Calculated properties

| crystal | method | remark | thermochemical threshold energy at 0 K [eV] |
|---|---|---|---|
| gas-phase ion-pair formation e⁻ + Zr(NMe2)(OH)2 → Zr(NMe2)(OH)⁺ + OH⁻ + e⁻ | CCSD(T)//ωB97X-D3(BJ) | not checked against measurements | 9.67 |